Calculated properties

PtCu3Sn4 (P2/m), +1% (010) biaxial strain
functional: PBE
density of states N(E) averaged over approximately EF ± 0.2 eV: 0.366 states/eV per atom
strain energy: 1.170 meV/atom
⟨σ∥⟩ (tension positive): 0.951 GPa

TaNbCo4 (P-6m2), ferromagnetic order
functional: r2SCAN
remark: doubtful: it includes the strain energy of another functional's geometry
enthalpy of formation: -0.06 eV/atom